surface reaction SiCl2_ads → SiCl_ads + Cl_ads on Rh(111) with 7.9 × 10¹⁴ cm⁻² of preadsorbed CO, surface cell area 1.01 nm² | harmonic transition-state theory on rev-vdW-DF2 (remark: this method missed its lab check on clean surfaces' barriers; any barrier to entering the layer is left out) | log10 of the reactive uptake coefficient at 300 °C, excluding site blocking by the layer: 0.0
N2H4(ads) → NH2NH(ads) + H(ads) on Mo(110) at an O precoverage of 8.0 nm⁻², surface cell area 1.12 nm² | harmonic transition-state theory on RPBE//rev-vdW-DF2 (remark: the barrier may be too high, as the path starts above the reactants' lowest state; any barrier to entering the layer is left out) | log10 of the reactive uptake coefficient at 300 °C, excluding site blocking by the layer: -7.7
reaction Ru(EtCp)2* → Ru(cyclo[C(CHCH3)CHCHCHCH])(EtCp)* + H* on Ru(0001) precovered with 0.6 (EtCp) per nm², surface cell area 1.59 nm² | harmonic transition-state theory on optB88-vdW//rev-vdW-DF2 (remark: the same calculation in rev-vdW-DF2 missed its lab check on clean surfaces' barriers; any barrier to entering the layer is left out; may be too fast, as any rise to the separated fragments isn't counted) | log10 of the reactive uptake coefficient at 300 °C, excluding site blocking by the layer: 0.0
dissociation of AlCl3* into AlCl2* and Cl* on the Al-terminated θ-CuAl2(001) surface precovered with 21.9 Cu atoms/nm², surface cell area 1.46 nm² | harmonic transition-state theory on r2SCAN+rVV10//rev-vdW-DF2 (remark: the same calculation in rev-vdW-DF2 missed its lab check on clean surfaces' barriers; the layer has a lower arrangement that the search missed; the barrier may be too high, as the path starts above the reactants' lowest state; the saddle has no imaginary mode on a rigid slab; the surface itself rearranges; counts from the reactant's rearranged layer; the top may be too high, as its layer is in a higher form than the reactant's; the layer is metastable; the saddle is mainly another motion than the bond's breaking; may be too fast, as any rise to the separated fragments isn't counted) | log10 of the probability of reaction per surface impingement from the gas at 300 °C: 0.0
reaction Ir(EtCp)(cod)* → Ir(cod)* + (EtCp)* on Ir(111) precovered with 3.7 NH per nm², 1.61 nm² cell, cod: 1,5-cyclooctadiene | harmonic transition-state theory on RPBE//rev-vdW-DF2 (remark: the search may have missed a lower arrangement of the layer; any barrier to entering the layer is left out; the saddle is mainly another motion than the bond's breaking; may be too fast, as any rise to the separated fragments isn't counted) | log10 of the reactive uptake coefficient at 300 °C, excluding site blocking by the layer: -25.4